Crystal  Symmetry  System  Theory  Calculated band gap in LDA [eV]
ZrPdSb  Pnma, orthorhombic  compare: mixture  LDA  0.00
Ti11B24As  R-3m, rhombohedral  compare: mixture  LDA  0.00
HfTaAs  Pnma, orthorhombic  compare: mixture  LDA  0.00
Ca3Rh4Ga4  I-43m, cubic  compare: mixture  LDA  0.00